Computed values

marcasite FeTe2 in Pnnm, (010) surface, 15.4 Å film | PBE (remark: doubtful) | density of states within about 0.2 eV of the Fermi level: 0.643 states/eV per atom
(001) LiZn surface in Fd3̄m, no. 227, film thickness 5.9 Å | LDA | surface energy: 1.08 J/m²